{"compound": "In-Ga-Zn oxide (amorphous, 1:3:6 metal atomic ratio)", "system": "In atom (neighbours O at 2.10, 2.11, 2.15 and 2.19 Å; H at 1.90 Å; nearest metal Zn at 3.22 Å; 1.9 Å from the defect) at an O vacancy holding two H (charge +2; as one H on metal and a hydroxyl; the missing O was bonded to 3 In and 1 Zn; nearest metals In at 2.2 Å, In at 2.4 Å, Zn at 2.5 Å, In at 3.1 Å and In at 3.2 Å)", "method": "r2SCAN ΔSCF", "remark": "not checked against measurements; a learned potential made the glass; without the cell's charged background, about 0.2 eV higher per unit of positive charge", "XPS chemical shift ΔE_b of the In 3d level relative to its mean in the defect-free film [eV]": 0.37}
{"compound": "parallel (P) GaSe-type InS on ZrSe2, stacked AbC BccB from bottom to top", "system": "sites lettered from the bottom, anions in capitals, strained to a common lattice", "method": "HSE06-D3(BJ) on r2SCAN+rVV10 geometries", "remark": "not checked against measurements", "change in electrostatic potential from the bottom vacuum to the top vacuum [mV]": -43.4}
{"compound": "cubic Rh", "space_group": "Fm-3m", "system": "in compression along [110], other stresses relaxed", "method": "r²SCAN", "remark": "past the first instability in r2SCAN", "elastic strain energy per atom under a compressive strain of 12% [meV per atom]": 404.9, "elastic strain energy per atom under a compressive strain of 14% [meV per atom]": 580.3, "elastic strain energy per atom under a compressive strain of 16% [meV per atom]": 788.3, "elastic strain energy per atom under a compressive strain of 17.3% [meV per atom]": 945.0, "elastic strain energy per atom under a compressive strain of 18% [meV per atom]": 1027.8, "elastic strain energy per atom under a compressive strain of 18.5% [meV per atom]": 1088.4}
{"compound": "a bilayer of SnSSe (Se-Sn-S from the bottom) on GaSe in AbbA CaB stacking", "system": "sites lettered from the bottom, anions in capitals, strained to a common lattice", "method": "r2SCAN+rVV10", "remark": "not checked against measurements", "highest valence-band energy minus the top-side vacuum energy, at 0.21 of the way from the Γ point to the K point [eV]": -6.279, "layer-resolved VBM weight (layer 1, numbered bottom to top) [%]": 89, "layer-resolved VBM weight (layer 2, numbered bottom to top) [%]": 11, "energy of the conduction band bottom at M with the top-side vacuum level set to zero [eV]": -5.422, "fraction of the CBM state localized on layer 1 from the bottom [%]": 1, "fraction of the CBM state localized on layer 2 from the bottom [%]": 99}
{"compound": "gaseous BH(NEt2)", "system": "name: (diethylamido)hydridoboron", "method": "G0W0@ωB97X-D3(BJ)//ωB97X-D3(BJ)", "remark": "not checked against measurements", "BE of occupied level 1 (levels counted from the highest, degeneracies grouped) [eV]": 7.6, "BE of occupied level 2 (levels counted from the highest, degeneracies grouped) [eV]": 9.8, "BE of occupied level 3 (levels counted from the highest, degeneracies grouped) [eV]": 12.4, "BE of occupied level 4 (levels counted from the highest, degeneracies grouped) [eV]": 12.7, "BE of occupied level 5 (levels counted from the highest, degeneracies grouped) [eV]": 13.1, "BE of occupied level 6 (levels counted from the highest, degeneracies grouped) [eV]": 13.5}
{"compound": "reaction Ru(PhEt)(chd)* → Ru(cyclo[C(CH2CH2)CHCHCHCHCH])(chd)* + H* on Ru(10-15) precovered with 5.9 O per nm²", "system": "1.69 nm² cell, PhEt: ethylbenzene, chd: 1,3-cyclohexadiene", "method": "harmonic transition-state theory on r2SCAN+rVV10//rev-vdW-DF2", "remark": "the same calculation in rev-vdW-DF2 missed its lab check on clean surfaces' barriers; the layer rearranges into a higher form than its reference, and a lower one may exist; the search may have missed a lower arrangement of the layer; may be too fast, as any rise to the separated fragments isn't counted", "base-10 logarithm of the reaction probability per incident gas molecule at 300 °C, if not blocked by the layer": 0.0}
{"compound": "sphalerite-structure AlN:(Mg,Hf) with 12.5 at.% Mg and 12.5 at.% Hf relative to all cations", "system": "stress-free, one quasi-random Al36Mg6Hf6N48 cell", "method": "HSE06 on r2SCAN+rVV10 geometries", "remark": "not checked against measurements", "valence-band maximum relative to that of the wurtzite phase, aligned at the anions [eV]": -0.21, "CBM offset from the wurtzite phase with alignment at the anions [eV]": -0.30}
{"compound": "rhombohedral BaTiO3", "space_group": "R3m", "system": "Ce_Ti, with the pure elements as reservoirs", "method": "HSE06", "remark": "a hybrid suits this metal reservoir poorly; not checked against measurements", "ΔH_f (E_F = E_VBM + E_g/2) [eV]": -0.05, "lowest-formation-energy charge state at midgap [e]": 0.00, "E_form at the VBM (q = 0) [eV]": -0.05}
{"compound": "amorphous HfO2 with 6.7 F per nm²", "system": "surface F atom (bonded to Hf; accepting an H bond from O; 1.5 Å below the adsorbate-free surface's top heavy atom) beside intact adsorbed acetic acid, coverage 0.84 per nm²", "method": "r2SCAN on r2SCAN+rVV10 geometries", "remark": "one small patch, and a learned potential made the glass; the surface is metastable, as it has a lower form; at best metastable, as a reacted form is lower; a bond of the surface opens", "ground-state partial charge on F from Bader analysis [e]": -0.76, "QTAIM charge of F in the presence of the core hole, including the hole's charge [e]": 0.01}
{"compound": "hexagonal Ta5N6", "space_group": "P6_3/mcm", "system": "F diffusing interstitially, in the fastest direction, along [001], under 1 bar each of HF and H2, as if the solution stayed dilute and no compound formed", "method": "r2SCAN+rVV10 + harmonic transition-state theory on rescaled r2SCAN geometries and vibrations", "remark": "not checked against measurements; the real crystal is probably full of vacancies, unlike this ideal one; one saddle of the network is mostly a move of host atoms, with an assumed prefactor", "base-10 logarithm of the permeability in atoms per meter per second at 100 °C": -48.8, "base-10 logarithm of the permeability in atoms per meter per second at 400 °C": -19.4, "base-10 logarithm of the permeability in atoms per meter per second at 800 °C": -5.8}
{"compound": "a-GaZnO (Ga:Zn = 1:2)", "system": "Zn atom (bonded to 4 O at 1.92 to 2.06 Å), defect-free, quenched sample 6", "method": "r²SCAN", "remark": "such values missed their lab check; a learned potential made the glass", "zinc-67 quadrupolar coupling C_Q [MHz]": 18.6, "EFG asymmetry parameter η": 0.42}
{"compound": "gas-phase ligand exchange between NbI5 and BCl3 to form NbClI4 and BCl2I", "method": "ωB97M-V//ωB97X-D3(BJ)", "remark": "not checked against measurements", "Δ_rH(298 K) [kJ/mol]": 16.3, "reaction free energy ΔG at 100 °C and 1 bar [kJ/mol]": 9.0, "reaction free energy ΔG at 200 °C and 1 bar [kJ/mol]": 6.7, "reaction free energy ΔG at 300 °C and 1 bar [kJ/mol]": 4.2, "reaction free energy ΔG at 400 °C and 1 bar [kJ/mol]": 1.6}
{"compound": "Si(111), with one OH on each top Si atom", "system": "ordered monolayer of the aminosilane C22H49NSi (O-H* + R-SiMe2(NMe2) → O-SiMe2R* + HNMe2, R = octadecyl), 2.61 molecules per nm², 1 per cell", "method": "rev-vdW-DF2", "remark": "this kind of calculation missed its lab check; such changes were mostly too negative", "work function change upon coating (vacuum level shift, no band bending) [eV]": -0.19}
{"compound": "titanium-doped Hf0.5Zr0.5O2 in the polar Pca2_1 phase, Ti on 12.5% of cation sites", "system": "(001) film at +2% biaxial strain, one quasi-random Hf14Zr14Ti4O64 cell, uniform polarization reversal with the polar and spacer layers swapping roles", "method": "LDA", "remark": "the same calculation in r2SCAN+rVV10 missed its lab check; real films switch at far lower fields", "intrinsic coercive field from max. dE/dP along the path, forward switching [MV/cm]": 39.8, "intrinsic switching field from the maximum slope of the energy path, backward [MV/cm]": 26.1}
{"compound": "a-InZnO (In:Zn = 1:2)", "system": "In atom (bonded to 5 O and 1 H; to 5 O without the defect; 2.04 Å from the defect) at interstitial H (charge -1; as H on metal; nearest metals In at 1.9 Å, In at 2.0 Å, Zn at 2.8 Å, In at 2.9 Å and Zn at 3.1 Å)", "method": "HSE06 on r2SCAN geometries", "remark": "such values missed their lab check, which had only other elements; a learned potential made the glass; usually not the lowest form at this charge", "¹¹⁵In quadrupolar coupling constant C_Q [MHz]": 170}
{"compound": "a-Al2O3 on a-InGaZnO4", "system": "Zn atom (bonded to 4 O at 1.87 to 2.16 Å; 2.3 Å from the defect's centre; 0.8 Å into the amorphous InGaZnO4 from the interface) at an O vacancy (charge +2; 0.2 Å into the amorphous InGaZnO4 from the interface) in a stack", "method": "PBEsol ΔSCF on HSE06 geometries", "remark": "atoms' shifts narrowly missed their lab check; one small model of the interface; includes a wider rearrangement of the stack", "ΔE_B(Zn 2p) relative to the same atom in the defect-free system [eV]": 0.78, "Zn 2p chemical shift due to initial-state effects, relative to the same atom in the defect-free system [eV]": 0.84, "final-state contribution to the Zn 2p core-level shift relative to the same atom without the defect [eV]": -0.06}
{"compound": "Al(C2H5)3(ads) → Al(C2H5)2(ads) + C2H5(ads) on the Al-terminated (110) surface of Al3Ta at a C2H5 precoverage of 5.0 nm⁻²", "system": "1.4 nm² cell", "method": "harmonic transition-state theory on optB88-vdW//rev-vdW-DF2", "remark": "the same calculation in rev-vdW-DF2 missed its lab check on clean surfaces' barriers; it may split as it lands; the layer rearranges into a higher form than its reference, and a lower one may exist; no saddle, and the path may rise further; may be too fast, as any rise to the separated fragments isn't counted", "log10 k_f(200 °C) in s⁻¹": -14.6, "log10 k_f(300 °C) in s⁻¹": -10.6, "log10 k_f(400 °C) in s⁻¹": -7.8}
{"compound": "gas-phase dissociative electron attachment e⁻ + Zr(NMe2)3(O2CH) → Zr(NMe2)3⁻ + O2CH", "method": "r2SCAN-D4//ωB97X-D3(BJ)", "remark": "not checked against measurements", "0 K thermochemical limit for the reaction [eV]": 5.27}
{"compound": "In-Ga-Zn oxide (amorphous, 3:1:1 metal atomic ratio)", "system": "O atom (bonded to 3 In; 3.91 Å from the defect) at an O vacancy (charge +2; the missing O was bonded to 2 In and 2 Zn; nearest metals Zn at 2.1 Å, In at 2.2 Å, In at 2.4 Å, Zn at 3.1 Å and In at 3.8 Å)", "method": "r²SCAN", "remark": "such values missed their lab check; a learned potential made the glass", "¹⁷O NMR quadrupolar coupling parameter C_Q [MHz]": 5.06, "EFG asymmetry parameter η": 0.16}
{"compound": "amorphous Ga-Zn oxide (Ga:Zn = 2:1)", "system": "Ga atom (bonded to 5 O; 3.17 Å from the defect) at interstitial H (charge -1; as H on metal; nearest metals Ga at 1.5 Å, Zn at 2.2 Å, Ga at 2.7 Å, Ga at 3.2 Å and Zn at 3.7 Å)", "method": "r²SCAN", "remark": "not checked against measurements; a learned potential made the glass; usually not the lowest form at this charge; without the cell's charged background, about 0.2 eV higher per unit of positive charge; with the core hole its sign may differ", "initial-state ΔBE(Ga 1s) vs. the Ga mean in the defect-free film [eV]": -0.24, "initial-state ΔBE(Ga 1s) vs. the same atom without the defect [eV]": -0.09}
{"compound": "H-terminated Ge(111) (one H per surface Ge atom)", "system": "etch step (*Ge)3GeH + MeOH(g) → (*Ge)3Ge(OCH3) + H2(g) (MeOH replacing H), 1.25 nm² cell", "method": "transition-state theory on r2SCAN+rVV10", "remark": "this method missed its lab check on barriers", "log10 of the forward rate per vacant site (s⁻¹) from the gas at a reactant partial pressure of 1 Torr and 25 °C": -20.9, "log10 of the forward rate per vacant site (s⁻¹) from the gas at a reactant partial pressure of 1 Torr and 250 °C": -11.1, "log10 of the forward rate per vacant site (s⁻¹) from the gas at a reactant partial pressure of 1 Torr and 600 °C": -5.7, "log₁₀ of the surface reaction rate constant k (s⁻¹) from the adsorbed state at 25 °C": -13.9, "log₁₀ of the surface reaction rate constant k (s⁻¹) from the adsorbed state at 250 °C": -3.1}
{"compound": "tetragonal HfSiO4", "space_group": "I4_1/amd", "system": "Ti_Hf-N_O, charge -1, atom: Ti with 1 N at 1.83 Å and 7 O at 2.08 to 2.49 Å, part of the defect", "method": "HSE06 ΔSCF on r2SCAN geometries", "remark": "such values missed their lab check, which had only other elements", "Ti 2p core-level shift with respect to Ti_Hf in the 0 charge state [eV]": -1.65}
{"compound": "the reaction SiH2I2* → SiHI2* + H* on Si-terminated PtSi(011) (axes b < a < c) precovered with 15.8 Si per nm²", "system": "1.58 nm² cell", "method": "RPBE//rev-vdW-DF2", "remark": "the search may have missed a lower arrangement of the layer; the reactant is unbound in this method, so this means little", "E_TS − E_IS, with the adsorbed reactant as initial state [eV]": 0.56}
{"compound": "the reaction BOC(CH3)(CHC(CH3)(O))* → acac* + B* on Pt(111)", "system": "acac: acetylacetonate", "method": "rev-vdW-DF2", "breaking B-O bond distance at the TS [Å]": 2.37, "modulus of the imaginary harmonic frequency of the transition structure on a rigid slab [cm^-1]": 65, "transition-state net Bader charge of the adsorbate [e]": 0.59, "ZPE(TS) − ZPE(reactant state) [eV]": -0.05}
{"compound": "aqueous cleavage of the In-O bond of [In(OH)3-OSi(OH)3]⁻ (a cluster model of a silicate of In) by H2O2 (keeping its O-O bond)", "system": "3 further explicit waters, etchant at 1 mol/L, a path on which the metal first binds the new group", "method": "ωB97M-V/SMD//B3LYP-D4", "remark": "this method missed its lab check; includes the metal's uptake of water; the metal may hold too few waters; forms with a further bridge, which can be much lower, were left out", "G_rel of the reactant complex (RC) at 25 °C, with the infinitely separated reactants set to zero [kJ/mol]": -11.0, "ΔG_TS1 relative to the sum of the isolated reactants (In–O bond making, T = 25 °C) [kJ/mol]": -1.9, "relative Gibbs energy of intermediate 1 (bond intact, new group other than H2O on the metal center, 25 °C, separated reactants = 0) [kJ/mol]": -5.7, "free energy of the second transition state (2 hydrogen transfers) with respect to the isolated reactants at 25 °C [kJ/mol]": 19.9, "G_rel of intermediate 2 after coordination of a new non-water ligand to the metal and before bond cleavage (25 °C, reference: separated reactants) [kJ/mol]": 15.2}
{"compound": "SiH2Cl on Ru/Si-terminated CsCl-type RuSi(110) precovered with 7.2 Cl atoms per square nanometre", "system": "0.97 nm² cell", "method": "rev-vdW-DF2", "remark": "this method missed its lab check on clean surfaces", "formation energy (gas-phase references: SiH4, HCl, H2) [eV]": -1.59, "change in E_ads with respect to the pristine surface (positive = less strongly bound) [eV]": 0.64}
{"compound": "rutile (TiO2)", "system": "H_i-Al_Ti, charge +1, spin 1/2, about C1 symmetry, nucleus: O with 2 Ti at 1.85 to 2.06 Å and 1 Al at 1.95 Å, 2.68 Å from the atom with the most spin", "method": "DD-PBE0 on HSE06 geometries", "¹⁷O Fermi contact term [MHz]": -6.37, "¹⁷O dipolar hyperfine coupling T (A∥ = a_iso + 2T) [MHz]": -5.19, "spin density integrated over the atom's Voronoi cell [electrons]": 0.029}
{"compound": "AlSb", "space_group": "F-43m", "system": "Er on Al's site, in the growth that favours it most, with chemical potentials relative to the elements of -2.17 eV for Er and 0 eV for Al", "method": "r2SCAN+rVV10 with HSE06 band edges", "remark": "the defect may not keep this charge in a larger cell; the guest's 4f shell is frozen; not checked against measurements", "E_form at the VBM (q = +1) [eV]": 2.12}
{"compound": "one Pt interstitial in FSG (SiOF) with 7% F", "system": "Fermi level at mid-gap", "method": "PBEsol on r2SCAN geometries", "remark": "not checked against measurements; the glass is a bond-switching model", "preferred charge state [e]": 0.00}
{"compound": "β-Si3N4(10-10) with NH2 and NH coverages of 4.5 and 4.5 nm⁻²", "system": "band of the rock of NH2 bonded to Si (one mode per cell) at the reacting site after the step N-H* + SiMe3(NMe2) → N-SiMe3* + HNMe2, 1.3 nm² cell", "method": "PBEsol", "remark": "such values missed their lab check in r2SCAN+rVV10; the product may have lower forms", "harmonic frequency ω [cm^-1]": 921}
{"compound": "hexagonal MoP", "space_group": "P-6m2", "system": "isolated 0.84 nm thick (10-10) slab, 6 atomic layers, unlike faces with the top one P-terminated, with 9.7 O atoms/nm² adsorbed in an ordered layer on the top face, 300 K, current along [0001]", "method": "r²SCAN", "remark": "not checked against measurements", "ballistic electrical conductance per unit width with a rigid -0.2 eV shift of the Fermi level [G₀/nm]": 8.03, "ballistic electrical conductance per unit width with a rigid -0.1 eV shift of the Fermi level [G₀/nm]": 5.76, "ballistic electrical conductance per unit width with a rigid +0.1 eV shift of the Fermi level [G₀/nm]": 3.83, "ballistic electrical conductance per unit width with a rigid +0.2 eV shift of the Fermi level [G₀/nm]": 4.07}
{"compound": "magnesium at the [1-10] tilt Σ3 (112) symmetric coincidence-site-lattice grain boundary in BCC W", "system": "one solute atom per 0.74 nm²", "method": "r²SCAN", "remark": "not checked against measurements", "segregation energy to the free surface, referenced to a substitutional solute in bulk W, without solute migration to another surface site after cleavage (negative favours segregation) [eV]": -1.82}